Computed values

compound	symmetry	theory	result
TlCoVS3	#11	DFT-r2SCAN	V 3d-band center vs. VBM (occupied states) -2.10 eV; number of electrons in occupied 3p states per S atom 4.7; S 3p-band center vs. VBM (occupied states) -3.63 eV
Hg2BrF	#8	r²SCAN+rVV10	d_NN(Hg–F) 2.15 angstrom; smallest mercury–mercury separation d_min 2.56 angstrom; d_NN(Hg–Br) 2.59 angstrom
RbZn4P3	#123	DFT-r2SCAN	Bader partial charge averaged over Rb sites 0.81 e; Bader partial charge averaged over Zn sites 0.64 e; Bader partial charge averaged over P sites -1.13 e
Hf3NbFe4	P4/mmm	DFT-r2SCAN	d ln μ/d ln V of the magnetic moment μ 2.56; B 163 GPa